Calculated properties

compound  symmetry  system  functional  remark  result
GaRhZr  P6̄2m  (101̄0) facet, 12.5 Å film  HSE  -  work function 4.03 eV
LaCu3Ge2  P63/mmc  (10-10) surface, 7.1 Å film  HSE  -  density of states within about 0.2 eV of the Fermi level 0.400 states/eV per atom
CuAgHf₂  P4mm  Zn-for-Ag substitution (Zn_Ag), 1 in 8  optB88-vdW  -  density of states within about 0.4 eV of the Fermi level 0.512 states/eV per atom
GaIn₃As₃Sb  R3m  Ge-for-Ga substitution (Ge_Ga), 1 in 4  HSE  -  calculated gap between filled and empty levels 0.000 eV
W₃Ta₄Ti₄  C2/m  (110) facet, 8.9 Å film  LDA  -  density of states within about 0.2 eV of the Fermi level 1.299 states/eV per atom
Ir3RhAl4  I4/mmm  Ge substituting for Al, 1 in 16  rev-vdW-DF2  doubtful: it includes the strain energy of another functional's geometry  substitution energy 2.57 eV
NbHf₄N₄  I4/m  (001) facet, 6.8 Å film  HSEsol  -  calculated band gap 0.00 eV
Pd₂PtRu₃Si₃  Pm  -  r²SCAN  -  density of states within about 0.4 eV of the Fermi level 0.639 states/eV per atom
Pb₂Cs₂IBr₅  Cm  -  r²SCAN  -  bulk modulus 17 GPa
Sr2Pd4P3Sb  P-4m2  Pb substituting for Sb, 1 in 4  rMS-RPBEl  doubtful: it includes the strain energy of another functional's geometry  substitution energy 0.84 eV
Sn₂ZrHfS₈  I4̄m2  -  PET-MAD-S 1.6 (machine-learned potential)  -  energy of formation -0.97 eV/atom
Hf2Zr3N5  I4/mmm  neutral Hf vacancy, 50-atom cell  r2SCAN+SOC  -  density of states within about 0.4 eV of the Fermi level 0.259 states/eV per atom
Ti2MoGe6  C222  -  LDA  -  density of states within about 0.2 eV of the Fermi level 0.316 states/eV per atom
Sc5Rh6Ga  Immm  (001) surface, 6.7 Å film  GGA-PBEsol  -  surface energy 1.89 J/m2
Sn₂TaS₃Se₃  P3m1  As-for-Se substitution (As_Se) (site 1 of 3), 1 in 12  HSE06+D3(BJ)  -  density of states within about 0.4 eV of the Fermi level 0.217 states/eV per atom
AgBa₂LiP₂  P6̄m2  Pd-for-Li substitution (Pd_Li), 1 in 4  HSE  doubtful  net spin moment of the cell 0.000 μB; largest spin moment on one atom 0.085 μB